DFT results

Al3CaSr2 in P4/mmm, tetragonal; SevenNet-0 (machine-learned potential); bulk modulus 28 GPa